compound, case, functional, remark, interaction potential at an internuclear distance of 1.5 Å [eV], interaction potential at an internuclear distance of 1.6 Å [eV], interaction potential at an internuclear distance of 1.8 Å [eV], interaction potential at an internuclear distance of 2 Å [eV], interaction potential at an internuclear distance of 2.2 Å [eV], interaction potential at an internuclear distance of 2.4 Å [eV]
isolated neutral Ga–Rb atom pair, "lowest electronic state found, relative to the separate atoms", scalar-relativistic CCSD(T), not checked against measurements, 20.69, 14.70, 7.635, 4.006, 2.019, 0.912